Simulation summary

According to r2SCAN ΔSCF, the metal atom (of those within 4 Å) whose 1s level changes most at interstitial H (charge +1) in amorphous phase of In-Ga-Zn-O with 2:1:1 cation stoichiometry (remark: not checked against measurements; a learned potential made the glass; some sites aren't minima in HSE06; some sites include a lasting rearrangement of the glass) has a Zn 2p XPS BE shift variability between sites where the probed atom is Zn (1 SD, n = 7) of 0.23 eV.